DFT results

When BN (phase not stated) is measured, the band gap is 6.4 eV (300 K, indirect). HSE06 hybrid DFT predicts that w-BN (space group P63mc) has a theoretical widest gap near the Fermi level of 6.516 eV and a theoretical gap between filled and empty levels of 6.516 eV.